Simulation summary

Compound & Case & Functional & Remark & E$_B$(C 1s) (adsorbate-free surface E$_{vac}$ = 0, calibrated to one experimental line) [eV] \\
\hline
dried a-SiO$_2$ with strained, exposed Si atoms and 1.4 free OH groups per nm² & C atom (in C3H7O; bonded to H, O and 2 C) of reacted iPrOH (split into C3H7O (on Si) and H (on O)), 0.69 nm⁻² coverage & PBEsol ΔSCF on r2SCAN+rVV10 geometries & its lab check passed, but had no case like this; one small patch, and a learned potential made the glass; the surface is metastable, as it has a lower form; other products may be lower & 292.56 \\